Simulation summary

Nb1 Ta3 V8 (P3m1) by DFT-r2SCAN → real dielectric function ε1(633 nm) 6.0, imaginary part of the dielectric function at 633 nm 38
Al1 Ni1 Th1 (P-62m) by DFT-r2SCAN → real dielectric function ε1(633 nm) -5.0, imaginary part of the dielectric function at 633 nm 26
Co2 Ta3 Zr1 (Fmm2) by DFT-r2SCAN → real dielectric function ε1(633 nm) -3.9, imaginary part of the dielectric function at 633 nm 28
Zr2TiAgC (P4/mmm) by DFT-r2SCAN → real dielectric function ε1(633 nm) 8.0, imaginary part of the dielectric function at 633 nm 16
Hf3RhAu2Al3 (P-62m) by DFT-r2SCAN → real dielectric function ε1(633 nm) 1.0, imaginary part of the dielectric function at 633 nm 19
Ga1 Te2 Y3 (Immm) by r2SCAN+rVV10 → real dielectric function ε1(633 nm) 3.2, imaginary part of the dielectric function at 633 nm 9.9
Co1 Ir1 (R-3m) by DFT-r2SCAN → real dielectric function ε1(633 nm) -20, imaginary part of the dielectric function at 633 nm 33
Sc2Pd3Ga2 (C2/m) by DFT-r2SCAN → real dielectric function ε1(633 nm) -4.6, imaginary part of the dielectric function at 633 nm 14